DFT results

r2SCAN meta-GGA run on Ti2TaZn (P4/mmm) finished: magnetisation μ0M = 0.25 T, DOS spin polarization at EF = 20 %
r2SCAN meta-GGA run on L21 Co2FeAl finished: unscreened free-electron (Drude) plasma energy = 5.73 eV, lowest plasmon energy = 1.15 eV, width Δ(ħω) of the transparency band above the plasmon = 0.00 eV, solar absorptance of an opaque sample = 42 %, visible light transmittance of a 10 nm film = 10 %, mean imaginary dielectric constant ε₂ due to interband transitions at wavelengths of 800 to 2500 nm = 3.6
r2SCAN meta-GGA run on HfZrZnN (Cmcm) finished: calculated band gap with SOC = 0.00 eV
r2SCAN meta-GGA run on Sm2ThS5 (Pnma) finished: formation energy per atom = -2.4 eV/atom
r2SCAN+rVV10 run on C10H4N2S6 (P-1) finished: shear elastic modulus = 8.9 GPa, E = 22.3 GPa, lateral contraction ratio ν = 0.25, density ρ = 1.88 g/cm3, B = 12.8 GPa, universal elastic anisotropy (AU) = 3.2
r2SCAN+rVV10 run on CuAlGeTe4 (I-4) finished: number of 5s electrons per tellurium atom in filled states = 1.8, barycentre of the filled part of the Te 5s band referenced to the valence band edge Ev = -11.34 eV, number of 5p electrons per tellurium atom in filled states = 4.3, barycentre of the filled part of the Te 5p band referenced to the valence band edge Ev = -2.89 eV
r2SCAN+rVV10 run on EuGd2Te4 (P2/m) finished: volume per atom = 36 A^3/atom
r2SCAN meta-GGA run on BaRuIn2Ga (P4/mmm) finished: Ru quadrupolar coupling constant CQ (absolute value) = 4.82 MHz, highest ν_NQR(Ru) = 1.45 MHz, EFG Vzz (In) = -32.1 ×10²¹ V/m², EFG asymmetry parameter η at the In site = 0.09, In quadrupolar coupling constant CQ (absolute value) = 598 MHz, highest ν_NQR(In) = 99.7 MHz
r2SCAN meta-GGA run on Y2PdGa (P21/m) finished: Ga quadrupolar coupling constant CQ (absolute value) = 21.9 MHz, highest ν_NQR(Ga) = 11.6 MHz
r2SCAN+rVV10 run on RbAuNpTe3 (Cmcm) finished: volume per atom = 33 A^3/atom
r2SCAN meta-GGA run on RbIF4 (C2/c) finished: calculated band gap = 3.6 eV
r2SCAN meta-GGA run on VRuPt2 (P4/mmm) finished: calculated band gap = 0.0 eV
r2SCAN+rVV10 run on C11H11IN2O2 (P-1) finished: EFG Vzz (I) = 108 ×10²¹ V/m², EFG asymmetry parameter η at the I site = 0.06, I quadrupolar coupling constant CQ (absolute value) = 1796 MHz, highest ν_NQR(I) = 538 MHz
r2SCAN meta-GGA run on Ni2PtZn (I4/mmm) finished: Fermi-level DOS including spin-orbit effects = 0.81 per eV per atom, binding energy per atom relative to free atoms (SOC included) = 4.15 eV/atom
r2SCAN meta-GGA run on Li3AgCl4 (Pmn2_1) finished: EFG Vzz (Ag) = 0.30 ×10²¹ V/m², EFG asymmetry parameter η at the Ag site = 0.48
r2SCAN meta-GGA run on Na3Sc2PaS6 (C2/m) finished: (ρλ)_max (worst transport axis) = 600 ×10⁻¹⁶ Ω m²